Co3Ni2O8 [C2/m], neutral vacancy on the oxygen sublattice (V(O)) (next to 2 Co and 1 Ni), 26-atom cell by DFT (PBEsol) → density of states within about 0.4 eV of the Fermi level 0.619 states/eV per atom, spin polarisation near the Fermi level -3.08 %, net spin moment of the cell 7.669 μB, largest spin moment on one atom 1.241 μB